Computed values

bixbyite indium sesquioxide, nearest-neighbor Zn(In)–F(O) pair, q = +1, S = 1/2, 6-fold coordinated In site with a mean O–In distance of 2.19 Å, approximate C1 symmetry by hybrid DFT (HSE06) => net spin on all the F atoms 0.00 electrons, net spin on all the In atoms -0.03 electrons, net spin on all the O atoms 1.01 electrons, net spin on all the Zn atoms 0.01 electrons
diamond-cubic germanium (space group Fd-3m), nearest-neighbor F(i)–V(Ge) pair, experimental lattice parameters, q = 0, S = 1/2, approximately Cs symmetry by r2SCAN on HSE06 geometries (remark: sensitive to the k-mesh) => net spin on all the F atoms 0.04 electrons, net spin on all the Ge atoms 0.96 electrons
cubic Y2O3 (space group Ia-3), F on O's site next to a vacancy of Y, charge -1, spin 1/2, on the Y site with 6 O at a mean 2.28 Å, about C1 symmetry by hybrid DFT (HSE06) (remark: this charge is never the stable one) => net spin on all the F atoms 0.00 electrons, net spin on all the O atoms 1.02 electrons, net spin on all the Y atoms -0.02 electrons
monoclinic hafnium dioxide (space group P21/c), nearest-neighbor Nb(Hf)–F(O) pair, q = 0, S = 1, 3-coordinate O site, mean O–Hf distance 2.08 Å, near-C1 symmetry by hybrid DFT (HSE06) => net spin on all the F atoms 0.06 electrons, net spin on all the Hf atoms 0.07 electrons, net spin on all the Nb atoms 1.52 electrons, net spin on all the O atoms 0.36 electrons